Simulation summary

formula  space group  case  theory  RPA energy of H at the top site relative to its most stable non-top site [eV]
L10 PdZn  P4/mmm  (101) surface, sites: 2  the study of adsorption in the RPA (on RPBE's orbitals and structures)  0.26